{"formula": "molecular O2 interstitial defect in amorphous InGaO (In/Ga = 1/1)", "case": "at a site beside a void where it rests at charge 0 as a triplet O2 molecule, with O bonded to In at 2.43 Å, and O bonded to In at 2.42 Å, Fermi level at the conduction band minimum, against O2 gas", "xc": "HISS", "remark": "a learned potential made the glass; not checked against measurements, and a related check on crystals missed; without dispersion; one site in one model", "E_form, charge state 0 [eV]": 1.91, "E_form, charge state -1 [eV]": 0.47, "E_form, charge state -2 [eV]": -0.08}
{"formula": "interstitial O in amorphous InGaZnO4 (cooled at 3 K/ps)", "case": "at a site where it rests at charge 0 as a peroxide ion, with O bonded to Ga at 1.92 Å, In at 2.22 Å, and O bonded to Ga at 1.94 Å, In at 2.14 Å, Fermi level at the conduction band minimum, against ½O2", "xc": "HSE06", "remark": "a learned potential made the glass; not checked against measurements, and a related check on crystals missed; one site in one model", "E_form, charge state 0 [eV]": 0.81, "E_form, charge state -2 [eV]": -0.44}
{"formula": "gas-phase dissociation 1-C4F8 → CF3CFCFCF2 + F", "case": "parent molecule: octafluoro-1-butene", "xc": "PBE0-D3(BJ)//ωB97X-D3(BJ)", "remark": "not checked against measurements", "bond dissociation energy at 0 K [eV]": 4.29}
{"formula": "surface step CoHCl* + H* → CoCl* + H2* on the (0001) face of cobalt", "xc": "optB88-vdW//rev-vdW-DF2", "remark": "the same calculation in rev-vdW-DF2 missed its lab check; only an estimate, as no saddle converged", "activation energy relative to the separately adsorbed reactants [eV]": 0.96}
{"formula": "monoclinic hafnium oxide", "case": "palladium on the hafnium site, total magnetic moment 2 μB for q = +2 and 1 μB for q = +1", "xc": "DD-r²SCAN", "remark": "the host also self-traps holes; such values missed their lab check", "optical ionization energy (vertical) for hole detrapping from charge +2 [eV]": 1.75}
{"formula": "anatase TiO2 with 1 Sr for Ti and 1 O vacancy in 12 formula units", "case": "lowest arrangement found, stress-free, space group P1, the ideal anatase cell's axes a ≤ b", "xc": "PBEsol", "remark": "the same calculation in r2SCAN+rVV10 missed its lab check; the anatase cell is partly reconstructed", "soft-mode frequency along the a axis [cm⁻¹]": 222, "soft phonon frequency for polarization along b [cm⁻¹]": 61, "soft TO mode frequency for E ∥ c [cm⁻¹]": 246, "soft-mode share of the a-axis lattice permittivity": 0.10, "soft-mode dielectric strength normalised to the sum over all polar phonons (E ∥ b)": 0.11, "ratio of the soft-mode dielectric strength to the ionic permittivity along c": 0.11}
{"formula": "an isolated pair of neutral Si and Ba atoms", "case": "lowest electronic state found, spin-unrestricted", "xc": "scalar-relativistic Hartree-Fock", "remark": "unlike r2SCAN's", "net unpaired electron count at an internuclear distance of 0.35 Å": 4, "net unpaired electron count at an internuclear distance of 0.6 Å": 4, "net unpaired electron count at an internuclear distance of 2.4 Å": 4}
{"formula": "dissociation of adsorbed CH3C(O)CC(CH3)O into CH3CCC(CH3)O* and O* on Al-terminated RuAl(100)", "xc": "RPBE//rev-vdW-DF2", "activation energy from the adsorbed reactant [eV]": 1.41}
{"formula": "Si(100)-(2×1), with one Br on each dimer atom", "case": "one impact of a neutral 50 eV Ar atom, incident at 75° from the normal, on a line that passes 1.68 Å from Br 2.1 Å above the top and 0.29 Å from Br 2.1 Å above the top, slab at 0 K, depths below the host's highest atom, negative above it", "xc": "r²SCAN molecular dynamics", "remark": "one trajectory, not a mean", "instantaneous depth of the bombarding particle 124.9 fs into the trajectory [Å]": -5.87}
{"formula": "an isolated pair of neutral S and Fe atoms", "case": "lowest electronic state found, the interaction energy over the bare nuclei's repulsion", "xc": "scalar-relativistic r²SCAN", "remark": "not checked against measurements", "screening function φ(0.2 Å)": 0.266, "screening function φ(0.25 Å)": 0.210, "screening function φ(0.3 Å)": 0.165, "screening function φ(0.35 Å)": 0.131, "screening function φ(0.4 Å)": 0.104, "screening function φ(0.45 Å)": 0.0840}
{"formula": "HZO", "sg": "Pc, No. 7", "case": "platinum on the hafnium site, net spin moment: 1 μB for charge -1, 0 μB for charge -2, metastable defect configuration for charge -1", "xc": "DD-r²SCAN", "remark": "the host also self-traps holes; such values missed their lab check", "photon energy of vertical emission on hole capture at charge -2, if radiative [eV]": 1.34, "optical ionization energy (vertical) for hole detrapping from charge -1 [eV]": 3.77}
{"formula": "alpha-Al2O3", "sg": "R-3c", "case": "interstitial O next to interstitial O, charge -2, atom: Al with 5 O at 1.79 to 1.88 Å, 1.8 Å from the defect", "xc": "r2SCAN", "net Bader charge on Al in the ground state [e]": 2.49, "shift in the QTAIM atomic charge of Al from its value in the defect-free crystal [e]": -0.02}